First-principles data

Task: estimate the PBE result for hexagonal YPdAl (P-62m).
Answer: volume 20 Å³ per atom

Q: What does SevenNet-l3i5 (machine-learned potential) give for the (010) surface of TiMo (Cmmm) (9.2 Å film)?
A: The specific surface energy is 1.9 J m-2.

Q: What does PBEsol give for a film, in (11$\bar{2}$0) orientation, of ordered Ga$_{0.5}$Al$_{0.5}$P (about 8 Å thick ({110} on the underlying cubic axes), with Sb for the outermost P)?
A: The mean NN distance is 2.390 Å, the thickness t measured between outermost atomic centres is 7.100 Å and the substituent–host nearest-neighbor distance in the film is 2.555 Å.

Task: estimate the PBEsol result for ordered Hg$_{0.6}$Zn$_{0.4}$Se$_{0.2}$Te$_{0.8}$ (Cm).
Answer: E$_{f}$ -0.2 eV/atom

Task: estimate the PBE result for a neutral O interstitial defect in NbWS$_{4}$ (P$\bar{6}$m2) (24-atom cell, from the pure elements) (remark: doubtful: it includes the strain energy of another functional's geometry).
Answer: formation energy E$_{f}$ 0.3 eV

Q: What does PBE give for a film, in (110) orientation, of ordered Zn$_{0.5}$Cd$_{0.5}$O (about 9 Å thick ({100} on the underlying cubic axes))?
A: The WF is 4.8 eV.

Q: What does PBE give for NaCu$_{4}$S$_{3}$O (P3m1)?
A: The mass density is 4.449 g/cm^3, the mean NN distance is 2.187 Å, the lattice parameter along the a axis is 3.782 Å, the unit-cell edge length c is 11.73 Å, the mean interatomic distance between sulfur and its 4 nearest neighbouring atoms is 2.211 Å and the mean interatomic distance between oxygen and its 4 nearest neighbouring atoms is 2.161 Å.

Task: estimate the r2SCAN+rVV10 result for YCl (R-3m).
Answer: density of states within about 0.2 eV of the Fermi energy 1.705 states/eV per atom and average Fermi velocity 0.963 10⁵ m/s

Task: estimate the r2SCAN+D3(BJ) result for a P-on-S substitution (site 3 of 3) in ordered Hf$_{0.2}$Ti$_{0.8}$S$_{0.6}$Se$_{1.4}$ (P3m1) (11.1% P).
Answer: density of states within about 0.4 eV of the Fermi energy 0.233 states/eV per atom

Task: estimate the PBEsol result for a (10$\bar{1}$0)-oriented surface of Ga$_{3}$PAs$_{2}$ (P6$_{3}$mc) (3.4 Å film).
Answer: electron affinity χ 3.5 eV

Q: What does AM05 give for a (010)-oriented surface of VMoH (Cm) (7.9 Å film)?
A: The density of states within about 0.2 eV of the Fermi energy is 0.616 states/eV per atom.

Task: estimate the MACE-MPA-0 (machine-learned potential) result for the neutral Ni vacancy (14-fold site) in Th$_{2}$Ni$_{17}$ (P6$_{3}$/mmc) (38-atom cell, Th-rich).
Answer: formation energy E$_{f}$ 0.8 eV